| formula | space group | case | functional | remark | result |
|---|---|---|---|---|---|
| Pt2S2SeTe | P21/m | at 0.5 GPa | rMS-RPBEl | - | density of states within about 0.4 eV of the Fermi level 0.207 states/eV per atom |
| La₄BiAs₂Te | P2/m | - | r2SCAN | - | density of states within about 0.4 eV of the Fermi level 0.327 states/eV per atom |
| Pb3Si13 | R3m | +3% uniaxial strain along [0001] | r2SCAN | - | density of states within about 0.4 eV of the Fermi level 0.162 states/eV per atom; energy relative to the unstrained cell 8.648 meV/atom; uniaxial stress, positive in tension 3.793 GPa |
| FeCu₂ | P2₁/m | shear strain of +3% between the [100] and [010] directions | PBEsol | not the ground state | density of states within about 0.4 eV of the Fermi level 1.076 states/eV per atom; largest spin moment on one atom 2.453 μB; energy relative to the unstrained cell 2.895 meV/atom; shear stress 2.756 GPa |